Computed values

## C14H16N4O4Sn (P-1)
r2SCAN+rVV10 results
field gradient Vzz (Sn): -54.0 ×10²¹ V/m²
field gradient's asymmetry (Sn): 0.21

## Ti-Nb-Pd compound Ti2NbPd (P4/mmm)
r2SCAN meta-GGA results
quadrupole coupling size (Nb): 57.3 MHz
highest NQR line (Nb): 9.55 MHz
field gradient Vzz (Pd): 11.8 ×10²¹ V/m²
field gradient's asymmetry (Pd): 0.00
quadrupole coupling size (Pd): 188 MHz
highest NQR line (Pd): 56.4 MHz

## Ba-Pt-Cu-Zn compound BaPtCuZn (R3m)
r2SCAN meta-GGA results
quadrupole coupling size (Cu): 33.7 MHz
highest NQR line (Cu): 16.9 MHz
field gradient Vzz (Zn): 9.94 ×10²¹ V/m²
field gradient's asymmetry (Zn): 0.00
quadrupole coupling size (Zn): 29.3 MHz
highest NQR line (Zn): 8.80 MHz

## Ag2AsS2 (Pc)
r2SCAN meta-GGA results
bulk modulus: 45 GPa

## TmHI2 (R3m)
r2SCAN+rVV10 results
field gradient Vzz (H): -0.38 ×10²¹ V/m²
field gradient's asymmetry (H): 0.00
quadrupole coupling size (H): 0.026 MHz
highest NQR line (H): 0.020 MHz

## nickel titanium silicide Ni2TiSi (P63/mmc)
r2SCAN meta-GGA results
elastic constant (C11): 371 GPa
elastic constant (C12): 149 GPa
elastic constant (C13): 105 GPa
elastic constant (C33): 347 GPa
elastic constant (C44): 87.7 GPa

## ZrTiCo2Ir2Zn2 (P-4m2)
r2SCAN meta-GGA results
sizes of spin moments (with spin-orbit coupling, Co): 1.24 μB

## TiRhPdIn (I-4m2)
r2SCAN meta-GGA results
elastic constant (C11): 200 GPa
elastic constant (C12): 170 GPa
elastic constant (C13): 150 GPa
elastic constant (C33): 254 GPa
elastic constant (C44): 80.9 GPa
elastic constant (C66): 118 GPa

## Y3IrC4 (Immm)
r2SCAN meta-GGA results
mean interband ε2 from 800 to 2500 nm: 10

## indium(III) telluride (P-3m1)
r2SCAN+rVV10 results
formation energy: -0.4 eV per atom
measured: In2Te3 (F-43m): formation enthalpy -191.6 kJ/mol (298.15 K)

## CaRh4Bi12 (Im-3)
r2SCAN+rVV10 results
nearest neighbours (Rh–Bi): 2.72 Å
nearest neighbours (Ca–Bi): 3.60 Å

## La-Y-Mg compound La3Y2Mg3 (Immm)
r2SCAN meta-GGA results
plasma frequency: 2.47 eV
rms Fermi velocity: 2.53 ×10⁵ m/s
resistivity times mean free path: 22.1 ×10⁻¹⁶ Ω m²
lowest plasma frequency: 1.87 eV
highest plasma frequency: 2.86 eV
resistivity times mean free path along best axis: 16.2 ×10⁻¹⁶ Ω m²

## C11H13CuNO6 (P21)
r2SCAN+rVV10 results
elastic constant (C11): 39.0 GPa
elastic constant (C12): 15.2 GPa
elastic constant (C13): 12.7 GPa
elastic constant (C22): 28.6 GPa
elastic constant (C23): 14.5 GPa
elastic constant (C33): 26.0 GPa

## cesium strontium rhodium fluoride CsSrRhF6 (Imma)
HSE06 hybrid DFT results
computed least direct gap: 3.35 eV
computed band gap with spin-orbit coupling: 3.32 eV

## YNiB4 (Pbam)
r2SCAN meta-GGA results
formation energy: -0.6 eV per atom

## Pd-Cu-Ga compound Pd8Cu2Ga (C2/m)
r2SCAN meta-GGA results
mean Bader charge (Pd): -0.16 e
mean Bader charge (Cu): 0.26 e
mean Bader charge (Ga): 0.72 e

## scandium nickel silicide Sc3NiSi2 (Pnma)
r2SCAN meta-GGA results
absorption of a small sphere in water (400 to 700 nm): 19 μm²/μm³
absorption of a small sphere in water (700 to 1350 nm): 5.3 μm²/μm³

## Cs5U2S4AtCl8 (Immm)
r2SCAN+rVV10 results
mean Bader basin volume (Cs): 38.2 Å³
mean Bader basin volume (U): 18.3 Å³
mean Bader basin volume (S): 28.5 Å³
mean Bader basin volume (At): 64.1 Å³
mean Bader basin volume (Cl): 33.2 Å³

## La3Al2Sn2 (Immm)
r2SCAN meta-GGA results
shear modulus: 39.4 GPa
Young's modulus: 97.0 GPa
Poisson ratio: 0.23
density: 5.75 g/cm³
hydrostatic bulk modulus: 59.3 GPa
universal anisotropy index: 0.47

## C14H8Br2N2O2Re (P-1)
r2SCAN+rVV10 results
mean Bader basin volume (N): 12.0 Å³
mean Bader basin volume (H): 6.4 Å³
mean Bader basin volume (Re): 14.2 Å³
mean Bader basin volume (C): 10.3 Å³
mean Bader basin volume (O): 20.0 Å³
mean Bader basin volume (Br): 37.3 Å³

## Mg-In-Ga compound Mg4In5Ga (P-1)
r2SCAN meta-GGA results
remark: metallic, and in good metals electrons carry most of the heat
bulk over shear modulus: 3.01
longitudinal sound speed: 3.55 km/s
transverse sound speed: 1.70 km/s
mean sound speed: 1.92 km/s
Debye temperature: 202 K
minimum lattice thermal conductivity: 0.48 W/(m K)

## strontium calcium iridium nitride SrCaIr2N2 (P-4m2)
r2SCAN meta-GGA results
states at Fermi level with spin-orbit coupling: 0.28 per eV per atom

## Y6MnGe2S14 (P3)
r2SCAN meta-GGA results
electrons per atom (filled shells, S 3p): 4.7
band centre from the valence band top (filled shells, S 3p): -2.92 eV

## barium calcium molybdenum nitride Ba3Ca3Mo2N8 (P212121)
HSE06 hybrid DFT results
computed least direct gap: 3.30 eV
computed band gap with spin-orbit coupling: 3.29 eV